First-principles data

GGA-PBEsol run on N solute at the (11-22)[1-100] STGB in hcp Ru, 1.06 solute atoms/nm² (remark: the same calculation in r2SCAN missed its lab check) finished: min. E_seg, E(most stable segregation site) − E(most stable site in bulk Ru) = -0.63 eV